Computed values

Within ωB97M-V/SMD//B3LYP-D4, the second intermediate in the aqueous cleavage of the Ta-N bond of TaO(OH)2-NHTaO(OH)2 (a cluster model of the oxidised surface of a nitride of Ta) by HO2⁻ (keeping its O-O bond) (3 further explicit waters, etchant at 1 mol/L, a path on which the metal first binds the new group; at this point: with the bond whole and a new group other than water on the metal) is found to have a Ta-N WBO (bond to leaving group) of 0.46, an intrinsic atomic orbital partial charge on the central tantalum atom of 1.94 e and a leaving N atom charge (IAO) of -0.97 e. Within HSE06 (relaxed in HSE06) + transition-state theory with r2SCAN prefactors, interstitial H in non-crystalline In-Mg oxide of metal ratio In:Mg = 5:1 (N = 145 atoms, sample 6) (remark: a learned potential made the glass; the activation energy is too high, to judge by measurements on In-Ga-Zn oxides) is found to have an activation energy of the defect's diffusivity at charge +1, 100 to 400 °C of 1.54 eV and a log10 of the Arrhenius prefactor of the diffusivity in cm²/s for charge +1 between 100 and 400 °C of -1.2. Al_{B}–C_{B} in hexagonal BN (at the measured lattice, charge -1, C1 symmetry, local vibrational mode: the only one) was studied in RPBE (remark: the defect's name may not fit its relaxed structure; may lie within the host's longitudinal optical band), where its harm. freq. equals 1540 cm-1. Within HSE06 on r2SCAN geometries, an O atom (bonded to 2 In and 1 Ga; 2.98 Å from the defect) at an O vacancy holding one H (charge +1; as H on metal; the missing O was bonded to 3 In and 1 Zn; nearest metals In at 1.8 Å, Zn at 2.0 Å, In at 2.2 Å, Ga at 3.5 Å and Zn at 3.7 Å) in a-In–Ga–Zn–O with cation ratio In:Ga:Zn = 2:1:2 (remark: such values missed their lab check; a learned potential made the glass; includes a lasting rearrangement of the glass) is found to have a ¹⁷O quadrupolar coupling constant C_Q of 5.25 MHz. The ligand transfer F* + Ti(NMe2)4 → NMe2* + TiF(NMe2)3, which hands NMe2 to a top Hf atom (originally bonded to 6 F) on HfF4(100) facet (surface area of 1.52 nm² per cell) was studied in RPBE//r2SCAN+rVV10 (remark: r2SCAN+rVV10 missed its lab check on barriers; a higher saddle may lie on the way; a lower path may exist; a more strongly bound state lies off this path), where its effective barrier including desorption, defined as the largest rise from any state to a later state equals 0.56 eV. Se substituting for P at the In core of a 30° Shockley partial in InP (space group No. 216) (Burgers vector 1/6⟨112⟩, line along ⟨110⟩, glide plane (111), core structure: glide set, with its core atoms paired along the line, one defect per 16.7 Å of line) was studied in DFT-r2SCAN, where its shortest interatomic distance from Se in the bulk crystal (charge state +1) equals 2.73 angstrom and its Löwdin charge of Se in the bulk, charge state +1 equals -0.18 e. thermal ABC-type ALD of TiN (A = Ti(C6H6)2, B = H2, C = NH3) on N/Ti-terminated TiN(100) (doses: 10 Pa for 2 s then 100 Pa for 10 s then 100 Pa for 10 s, with 5 s purges) was studied in a mean-field microkinetic model on optB88-vdW//rev-vdW-DF2 (worse than guessing on published processes) (remark: this model missed its lab check; the model lacks some of a nitride's states, so a lack of growth may be false; growth from the precursor alone may be false; the model has no sink for the precursor's carbon, so any that stays limits growth; no sign that the precursor is stable), where its T_max of the ALD window (temperature scan from 50 to 400 °C) equals 400 °C. the vapor-phase abstraction reaction of Ga(C2H5)3 with chlorine atoms producing Ga(C2H4)(C2H5)2 and HCl was studied in PW6B95-D3(BJ)//ωB97X-D3(BJ), where its enthalpy of reaction at 298 K equals -66.7 kJ mol⁻¹. Within transition-state theory on r2SCAN+rVV10, the reaction O-Zr(NMe2)3* + H2 → O-ZrH(NMe2)2* + HNMe2 (co-reactant's ligand exchange; following O-H* + Zr(NMe2)4 → O-Zr(NMe2)3* + HNMe2; the grafted Zr is bonded to one O and one OH of the surface) on α-cristobalite SiO2(101) with 4.9 single silanols per nm² (1.63 nm² cell) (remark: this method missed its lab check on barriers; the products lie above the transition state; the starting surface has a lower form) is found to have a log10 reaction rate (s⁻¹ per free site, from the gas, 1 Torr, 100 °C) of -7.0, a log10 reaction rate (s⁻¹ per free site, from the gas, 1 Torr, 200 °C) of -4.7, a log10 reaction rate (s⁻¹ per free site, from the gas, 1 Torr, 300 °C) of -3.2 and a log10 reaction rate (s⁻¹ per free site, from the gas, 1 Torr, 400 °C) of -2.1. Within DFT-HSE06, Ca on Hf's site next to Si on Hf's site in monoclinic HfO2 (space group P21/c) (charge -1, spin 1/2, about C1 symmetry) (remark: this charge is never the stable one) is found to have a combined contribution of all calcium atoms to the net spin magnetisation of 0.00 electrons, a combined contribution of all hafnium atoms to the net spin magnetisation of -0.02 electrons, a combined contribution of all oxygen atoms to the net spin magnetisation of 1.02 electrons and a combined contribution of all silicon atoms to the net spin magnetisation of 0.00 electrons. Within r2SCAN ΔSCF on r2SCAN+rVV10 geometries, an F atom (in F4W; bonded to W, and to Al of the surface; one of 2 alike) of the adsorbed product of the step WF5* → WF4* + F* (earlier: WF6 dissociates at its bond to F) on clean α-Al2O3(0001) (θ = 0.73 nm⁻²) (remark: not checked against measurements; the product may have lower forms) is found to have a F 1s core-electron binding energy shift (ΔCEBE) relative to F bound to W in an isolated WF6 molecule of -1.64 eV, an initial-state contribution to the fluorine 1s chemical shift from fluorine bonded to tungsten in WF6 vapour of -0.99 eV and a final-state contribution to the F 1s core-level shift relative to F bonded to W in gas-phase WF6 of -0.65 eV. Within PBE0-D3(BJ)/SMD//B3LYP-D4, aqueous-phase scission of the germanium–silicon bond in Ge(SiH3)(OH)F-SiH3 (a molecular model for SiGe) by the HF2⁻ ion (explicit solvation by 3 further H2O, 1 mol dm⁻³ etchant, associative mechanism as an alternative to the lowest route found) (remark: this method missed its lab check; rough, as a constrained structure stands in for a saddle; ωB97M-V's barriers for Ge and SiGe are far above those from measured etch rates) is found to have a Gibbs free energy barrier at 25 °C (largest rise from the reactants or any preceding minimum) of 140.4 kJ mol⁻¹. the reaction Ta((CH3)3CN)(N(CH3)2)3(NH2)* → Ta((CH3)3CN)(N(CH3)2)3* + NH2* on N-terminated ε-TaN(10-11) was studied in rev-vdW-DF2 (remark: this method missed its lab check), where its activation barrier relative to the adsorbed reactant equals 0.26 eV. P_{Si}–N_{i} in 4H-SiC (space group No. 186) (most favourable atomic arrangement for each defect charge) was studied in DD-r2SCAN (remark: the pair may not be bound; not checked against measurements), where its charge-state transition level (+1/+2) referenced to the VBM equals 0.16 eV, its d(ET − EV)/dp, +2/+1 level equals 3 meV/GPa and its pressure coefficient of EC − ε(+2/+1) equals 0 meV/GPa. Within ωB97M-V//ωB97X-D3(BJ), an intermediate minimum on the potential energy surface for the gas-phase ligand exchange Pt(CH2CHCH2)2 + BH3 → PtH(CH2CHCH2) + BH2CH2CHCH2 (singlet state, old and new bonds both present) (remark: not checked against measurements) is found to have a relative enthalpy at 298 K (vs. separated reactants) of -108.3 kJ mol⁻¹. Within DFT-r2SCAN, a Ga atom (bonded to 5 O at 1.83 to 2.22 Å) in a-GaZnO (Ga:Zn = 1:1) (undefected host, quenched structure no. 7) (remark: such values missed their lab check; a learned potential made the glass) is found to have a NQCC C_Q for Ga-71 of 22.9 MHz and an electric field gradient asymmetry parameter of 0.31. near-interface Ge_Hf in an a-HfO2/a-SiO2 stack (at a depth of 0.1 Å in amorphous HfO2 from interface 2, 7-fold coordinated by O) was studied in HISS (remark: one site in one model; a metastable level in HSE06; the same calculation in HSE06 missed its lab check), where its 0/-1 trap level above the valence band edge of amorphous HfO2 equals 4.30 eV. Within DFT-r2SCAN, an O atom (bonded to 4 In at 2.12 to 2.27 Å) in a-In2O3 (undefected host, quenched structure no. 5) (remark: such values missed their lab check; a learned potential made the glass) is found to have a ¹⁷O quadrupolar coupling constant C_Q of -1.41 MHz and an electric field gradient asymmetry parameter of 0.84. Within DFT-r2SCAN, the point defect Ar_{i} in zinc-blende BP (space group No. 216) is found to have a shortest Ar–B separation, defect charge +1 of 1.80 angstrom and a shortest Ar–B separation, defect charge 0 of 1.91 angstrom. Within DD-r2SCAN, Zn on Y's site in cubic Y2O3 (space group Ia-3) (on the Y site with 6 O neighbours at a mean 2.28 Å, net spin 0 μB at charge -1 and 1 μB at charge -2) (remark: it has rearranged away from the named sites; one charge is never the lowest (negative U); from an extrapolated curve; such values missed their lab check) is found to have an E_rel (q = -2, from the q = -1 geometry) of 1.63 eV. Within transition-state theory with Eckart tunneling on PBE0-D3(BJ)//ωB97X-D3(BJ), the gas-phase protolysis ScCp3 + CH3OH → Sc(CH3O)Cp2 + CpH (remark: the same calculation in ωB97M-V missed its lab check on rates; overstated, as the saddle lies below the reactants) is found to have a common logarithm of the high-pressure limiting rate coefficient in cm³ molecule⁻¹ s⁻¹ at 100 °C of -10.3, a common logarithm of the high-pressure limiting rate coefficient in cm³ molecule⁻¹ s⁻¹ at 200 °C of -11.1, a common logarithm of the high-pressure limiting rate coefficient in cm³ molecule⁻¹ s⁻¹ at 300 °C of -11.6 and a common logarithm of the high-pressure limiting rate coefficient in cm³ molecule⁻¹ s⁻¹ at 400 °C of -11.9. an added Mo atom in a-CaMgSi2O6 (charge q = +1, EF − E_VBM = Eg/2, mean of the per-cell minimum-energy sites) was studied in PBEsol on r2SCAN geometries (remark: not checked against measurements; a learned potential made the glass), where its solution energy referenced to bulk Mo equals 2.87 eV and its formation energy with μ_Mo set to the energy of an isolated Mo atom equals -4.25 eV. the second transition state in the aqueous cleavage of the Si-O bond of Si(C6H5)(OH)2-OSiH3 (a cluster model of a low-k film or a silane's monolayer) by F⁻ (3 further explicit waters, etchant at 1 mol/L, associative path; at this point: Si-O breaks) was studied in B3LYP-D4/C-PCM, where its Si–O distance to the leaving group equals 2.305 angstrom and its imaginary frequency (absolute value) equals 176 cm-1. The point defect Co_{Zn} in ZnInGaO4 (space group No. 160) (ordered structure, charge state +1, 4 unpaired electrons) was studied in DFT-HSE06 (remark: its small supercell probably lowers the symmetry), where its interatomic distance r(Co–O) to the 4th closest O atom equals 1.95 angstrom, its spring constant along the line from cobalt to the 4th closest oxygen atom equals 4.5 eV/Å², its interatomic distance r(Co–O) to the 5th closest O atom equals 2.33 angstrom and its spring constant along the line from cobalt to the 5th closest oxygen atom equals -1.5 eV/Å².